Calculated properties

1. orthorhombic BaICl (barium chloride iodide) [Pnma], temperature: 300: Boltzmann equation in PET-MAD, on a structure that the potential relaxed and DFT didn't share of the lattice thermal conductivity that is tunnelling between modes at 300 K by the Boltzmann equation in a learned potential 10 %, share of the heat-carrying phonons' scattering that is by four-phonon collisions at 300 K by the Boltzmann equation in a learned potential 13 %, free path beyond which half of the heat is carried at 300 K by the Boltzmann equation in a learned potential 11.9 nm
2. monoclinic ThNa2Rb3P3 [C2/m], temperature: 300: Boltzmann equation in PET-MAD, on a structure that the potential relaxed and DFT didn't share of the lattice thermal conductivity that is tunnelling between modes at 300 K by the Boltzmann equation in a learned potential 20 %, share of the heat-carrying phonons' scattering that is by four-phonon collisions at 300 K by the Boltzmann equation in a learned potential 14 %, free path beyond which half of the heat is carried at 300 K by the Boltzmann equation in a learned potential 16.6 nm
3. NaMg2BiTe [P3m1], temperature: 300: Boltzmann equation in PET-MAD, on a structure that the potential relaxed and DFT didn't share of the lattice thermal conductivity that is tunnelling between modes at 300 K by the Boltzmann equation in a learned potential 4 %, share of the heat-carrying phonons' scattering that is by four-phonon collisions at 300 K by the Boltzmann equation in a learned potential 15 %, free path beyond which half of the heat is carried at 300 K by the Boltzmann equation in a learned potential 19.7 nm
4. rhombohedral Al2ScLuO6 [R3], temperature: 300, grain: 20: Boltzmann equation in PET-MAD, on a structure that the potential relaxed and DFT didn't share of the lattice thermal conductivity that is tunnelling between modes at 300 K by the Boltzmann equation in a learned potential 6 %, share of the heat-carrying phonons' scattering that is by four-phonon collisions at 300 K by the Boltzmann equation in a learned potential 3 %, free path beyond which half of the heat is carried at 300 K by the Boltzmann equation in a learned potential 92.8 nm, mean lattice thermal conductivity in grains of 20 nm at 300 K by the Boltzmann equation in a learned potential 2.79 W/(m K)
5. KAuO2 [Pmmm], temperature: 300: Boltzmann equation in PET-MAD, on a structure that the potential relaxed and DFT didn't share of the lattice thermal conductivity that is tunnelling between modes at 300 K by the Boltzmann equation in a learned potential 2 %, share of the heat-carrying phonons' scattering that is by four-phonon collisions at 300 K by the Boltzmann equation in a learned potential 17 %, free path beyond which half of the heat is carried at 300 K by the Boltzmann equation in a learned potential 21.7 nm
6. baddeleyite-type NbON [P21/c], temperature: 300, grain: 20: Boltzmann equation in PET-MAD, on a structure that the potential relaxed and DFT didn't share of the lattice thermal conductivity that is tunnelling between modes at 300 K by the Boltzmann equation in a learned potential 2 %, share of the heat-carrying phonons' scattering that is by four-phonon collisions at 300 K by the Boltzmann equation in a learned potential 2 %, free path beyond which half of the heat is carried at 300 K by the Boltzmann equation in a learned potential 47.7 nm, mean lattice thermal conductivity in grains of 20 nm at 300 K by the Boltzmann equation in a learned potential 7.12 W/(m K)
7. monoclinic Sn3Ba2O8 [C2/m], temperature: 300: Boltzmann equation in PET-MAD, on a structure that the potential relaxed and DFT didn't share of the lattice thermal conductivity that is tunnelling between modes at 300 K by the Boltzmann equation in a learned potential 4 %, share of the heat-carrying phonons' scattering that is by four-phonon collisions at 300 K by the Boltzmann equation in a learned potential 3 %, free path beyond which half of the heat is carried at 300 K by the Boltzmann equation in a learned potential 54.6 nm
8. rhombohedral CeSrN2 [R-3m], temperature: 300: Boltzmann equation in PET-OMat, on a structure that the potential relaxed and DFT didn't share of the lattice thermal conductivity that is tunnelling between modes at 300 K by the Boltzmann equation in a learned potential 4 %, share of the heat-carrying phonons' scattering that is by four-phonon collisions at 300 K by the Boltzmann equation in a learned potential 7 %, free path beyond which half of the heat is carried at 300 K by the Boltzmann equation in a learned potential 12.4 nm
9. In7GeIrO8 [I4mm], temperature: 300: Boltzmann equation in PET-MAD, on a structure that the potential relaxed and DFT didn't share of the lattice thermal conductivity that is tunnelling between modes at 300 K by the Boltzmann equation in a learned potential 5 %, share of the heat-carrying phonons' scattering that is by four-phonon collisions at 300 K by the Boltzmann equation in a learned potential 7 %, free path beyond which half of the heat is carried at 300 K by the Boltzmann equation in a learned potential 76.3 nm
10. orthorhombic Li5PS4Br2 [Pmn21], temperature: 300: Boltzmann equation in PET-MAD, on a structure that the potential relaxed and DFT didn't share of the lattice thermal conductivity that is tunnelling between modes at 300 K by the Boltzmann equation in a learned potential 10 %, share of the heat-carrying phonons' scattering that is by four-phonon collisions at 300 K by the Boltzmann equation in a learned potential 15 %, free path beyond which half of the heat is carried at 300 K by the Boltzmann equation in a learned potential 37.2 nm
11. ZnSc2Se4 [Fd-3m], temperature: 300, grain: 50: Boltzmann equation in PET-MAD, on a structure that the potential relaxed and DFT didn't share of the lattice thermal conductivity that is tunnelling between modes at 300 K by the Boltzmann equation in a learned potential 4 %, share of the heat-carrying phonons' scattering that is by four-phonon collisions at 300 K by the Boltzmann equation in a learned potential 6 %, free path beyond which half of the heat is carried at 300 K by the Boltzmann equation in a learned potential 86.5 nm, mean lattice thermal conductivity in grains of 50 nm at 300 K by the Boltzmann equation in a learned potential 3.11 W/(m K)
12. PbDyCuS3 [Pnma], temperature: 300: Boltzmann equation in PET-OMat, on a structure that the potential relaxed and DFT didn't share of the lattice thermal conductivity that is tunnelling between modes at 300 K by the Boltzmann equation in a learned potential 34 %, share of the heat-carrying phonons' scattering that is by four-phonon collisions at 300 K by the Boltzmann equation in a learned potential 21 %, free path beyond which half of the heat is carried at 300 K by the Boltzmann equation in a learned potential 2.3 nm
13. trigonal UAl2O6 [P-31m], temperature: 300: Boltzmann equation in PET-OMat, on a structure that the potential relaxed and DFT didn't share of the lattice thermal conductivity that is tunnelling between modes at 300 K by the Boltzmann equation in a learned potential 3 %, share of the heat-carrying phonons' scattering that is by four-phonon collisions at 300 K by the Boltzmann equation in a learned potential 3 %, free path beyond which half of the heat is carried at 300 K by the Boltzmann equation in a learned potential 48.3 nm
14. rhombohedral RhInO3 [R3c], temperature: 300: Boltzmann equation in PET-OMAD, on a structure that the potential relaxed and DFT didn't share of the lattice thermal conductivity that is tunnelling between modes at 300 K by the Boltzmann equation in a learned potential 1 %, share of the heat-carrying phonons' scattering that is by four-phonon collisions at 300 K by the Boltzmann equation in a learned potential 4 %, free path beyond which half of the heat is carried at 300 K by the Boltzmann equation in a learned potential 68.3 nm
15. Pa2UO8 [Cmmm], temperature: 300: Boltzmann equation in PET-OMat, on a structure that the potential relaxed and DFT didn't share of the lattice thermal conductivity that is tunnelling between modes at 300 K by the Boltzmann equation in a learned potential 9 %, share of the heat-carrying phonons' scattering that is by four-phonon collisions at 300 K by the Boltzmann equation in a learned potential 9 %, free path beyond which half of the heat is carried at 300 K by the Boltzmann equation in a learned potential 17.5 nm
16. Ta2O5 [C2/m], temperature: 300: Boltzmann equation in PET-MAD, on a structure that the potential relaxed and DFT didn't share of the lattice thermal conductivity that is tunnelling between modes at 300 K by the Boltzmann equation in a learned potential 6 %, share of the heat-carrying phonons' scattering that is by four-phonon collisions at 300 K by the Boltzmann equation in a learned potential 11 %, free path beyond which half of the heat is carried at 300 K by the Boltzmann equation in a learned potential 16.5 nm
17. tetragonal ErOI [P4/nmm], temperature: 300: Boltzmann equation in PET-OMat, on a structure that the potential relaxed and DFT didn't share of the lattice thermal conductivity that is tunnelling between modes at 300 K by the Boltzmann equation in a learned potential 2 %, share of the heat-carrying phonons' scattering that is by four-phonon collisions at 300 K by the Boltzmann equation in a learned potential 11 %, free path beyond which half of the heat is carried at 300 K by the Boltzmann equation in a learned potential 8.7 nm
18. monoclinic PdCdF4 [C2/m], temperature: 300: Boltzmann equation in PET-MAD, on a structure that the potential relaxed and DFT didn't share of the lattice thermal conductivity that is tunnelling between modes at 300 K by the Boltzmann equation in a learned potential 13 %, share of the heat-carrying phonons' scattering that is by four-phonon collisions at 300 K by the Boltzmann equation in a learned potential 12 %, free path beyond which half of the heat is carried at 300 K by the Boltzmann equation in a learned potential 7.0 nm
19. orthorhombic Ga3CuP2S2 [Pmn21], temperature: 300: Boltzmann equation in PET-MAD, on a structure that the potential relaxed and DFT didn't share of the lattice thermal conductivity that is tunnelling between modes at 300 K by the Boltzmann equation in a learned potential 1 %, share of the heat-carrying phonons' scattering that is by four-phonon collisions at 300 K by the Boltzmann equation in a learned potential 9 %, free path beyond which half of the heat is carried at 300 K by the Boltzmann equation in a learned potential 272.7 nm
20. rhombohedral TlBO3 [R-3c], temperature: 300: Boltzmann equation in PET-MAD, on a structure that the potential relaxed and DFT didn't share of the lattice thermal conductivity that is tunnelling between modes at 300 K by the Boltzmann equation in a learned potential 4 %, share of the heat-carrying phonons' scattering that is by four-phonon collisions at 300 K by the Boltzmann equation in a learned potential 8 %, free path beyond which half of the heat is carried at 300 K by the Boltzmann equation in a learned potential 22.3 nm
21. cubic WZn3N4 [P-43m], temperature: 300: Boltzmann equation in PET-MAD, on a structure that the potential relaxed and DFT didn't share of the lattice thermal conductivity that is tunnelling between modes at 300 K by the Boltzmann equation in a learned potential 1 %, share of the heat-carrying phonons' scattering that is by four-phonon collisions at 300 K by the Boltzmann equation in a learned potential 8 %, free path beyond which half of the heat is carried at 300 K by the Boltzmann equation in a learned potential 172.8 nm
22. tetragonal ZnAg2SiO4 [P4122], temperature: 300: Boltzmann equation in PET-MAD, on a structure that the potential relaxed and DFT didn't share of the lattice thermal conductivity that is tunnelling between modes at 300 K by the Boltzmann equation in a learned potential 8 %, share of the heat-carrying phonons' scattering that is by four-phonon collisions at 300 K by the Boltzmann equation in a learned potential 18 %, free path beyond which half of the heat is carried at 300 K by the Boltzmann equation in a learned potential 16.0 nm
23. trigonal Cu2ThP2 [P-3m1], temperature: 300: Boltzmann equation in PET-MAD, on a structure that the potential relaxed and DFT didn't share of the lattice thermal conductivity that is tunnelling between modes at 300 K by the Boltzmann equation in a learned potential 3 %, share of the heat-carrying phonons' scattering that is by four-phonon collisions at 300 K by the Boltzmann equation in a learned potential 20 %, free path beyond which half of the heat is carried at 300 K by the Boltzmann equation in a learned potential 19.7 nm
24. rhombohedral RhRbO2 [R-3m], temperature: 300: Boltzmann equation in PET-MAD, on a structure that the potential relaxed and DFT didn't share of the lattice thermal conductivity that is tunnelling between modes at 300 K by the Boltzmann equation in a learned potential 1 %, share of the heat-carrying phonons' scattering that is by four-phonon collisions at 300 K by the Boltzmann equation in a learned potential 17 %, free path beyond which half of the heat is carried at 300 K by the Boltzmann equation in a learned potential 39.4 nm
25. R-diniobium pentoxide [C2/m], temperature: 300: Boltzmann equation in PET-MAD, on a structure that the potential relaxed and DFT didn't share of the lattice thermal conductivity that is tunnelling between modes at 300 K by the Boltzmann equation in a learned potential 5 %, share of the heat-carrying phonons' scattering that is by four-phonon collisions at 300 K by the Boltzmann equation in a learned potential 10 %, free path beyond which half of the heat is carried at 300 K by the Boltzmann equation in a learned potential 17.3 nm
26. orthorhombic SnTiO4 [Pnc2], temperature: 300: Boltzmann equation in PET-MAD, on a structure that the potential relaxed and DFT didn't share of the lattice thermal conductivity that is tunnelling between modes at 300 K by the Boltzmann equation in a learned potential 3 %, share of the heat-carrying phonons' scattering that is by four-phonon collisions at 300 K by the Boltzmann equation in a learned potential 3 %, free path beyond which half of the heat is carried at 300 K by the Boltzmann equation in a learned potential 44.1 nm
27. Rb4Al3Ti3O12Br [P-43n], temperature: 300: Boltzmann equation in PET-MAD, on a structure that the potential relaxed and DFT didn't share of the lattice thermal conductivity that is tunnelling between modes at 300 K by the Boltzmann equation in a learned potential 39 %, share of the heat-carrying phonons' scattering that is by four-phonon collisions at 300 K by the Boltzmann equation in a learned potential 8 %, free path beyond which half of the heat is carried at 300 K by the Boltzmann equation in a learned potential 3.1 nm
28. VO(PO4) [P4/nmm], temperature: 300: Boltzmann equation in PET-MAD, on a structure that the potential relaxed and DFT didn't share of the lattice thermal conductivity that is tunnelling between modes at 300 K by the Boltzmann equation in a learned potential 9 %, share of the heat-carrying phonons' scattering that is by four-phonon collisions at 300 K by the Boltzmann equation in a learned potential 15 %, free path beyond which half of the heat is carried at 300 K by the Boltzmann equation in a learned potential 5.8 nm
29. monoclinic BeSr2F6 [C2/c], temperature: 300: Boltzmann equation in PET-MAD, on a structure that the potential relaxed and DFT didn't share of the lattice thermal conductivity that is tunnelling between modes at 300 K by the Boltzmann equation in a learned potential 19 %, share of the heat-carrying phonons' scattering that is by four-phonon collisions at 300 K by the Boltzmann equation in a learned potential 10 %, free path beyond which half of the heat is carried at 300 K by the Boltzmann equation in a learned potential 8.5 nm
30. rocksaline MoMgN2, temperature: 300: Boltzmann equation in PET-MAD, on a structure that the potential relaxed and DFT didn't share of the lattice thermal conductivity that is tunnelling between modes at 300 K by the Boltzmann equation in a learned potential 0.0 %, share of the heat-carrying phonons' scattering that is by four-phonon collisions at 300 K by the Boltzmann equation in a learned potential 3 %, free path beyond which half of the heat is carried at 300 K by the Boltzmann equation in a learned potential 61.7 nm
31. hexagonal Zn2YKSb2 [P63/mmc], temperature: 300: Boltzmann equation in PET-MAD, on a structure that the potential relaxed and DFT didn't share of the lattice thermal conductivity that is tunnelling between modes at 300 K by the Boltzmann equation in a learned potential 5 %, share of the heat-carrying phonons' scattering that is by four-phonon collisions at 300 K by the Boltzmann equation in a learned potential 9 %, free path beyond which half of the heat is carried at 300 K by the Boltzmann equation in a learned potential 18.6 nm
32. monoclinic Mg2Li3SbO6 [C2/m], temperature: 300: Boltzmann equation in PET-MAD, on a structure that the potential relaxed and DFT didn't share of the lattice thermal conductivity that is tunnelling between modes at 300 K by the Boltzmann equation in a learned potential 15 %, share of the heat-carrying phonons' scattering that is by four-phonon collisions at 300 K by the Boltzmann equation in a learned potential 14 %, free path beyond which half of the heat is carried at 300 K by the Boltzmann equation in a learned potential 13.9 nm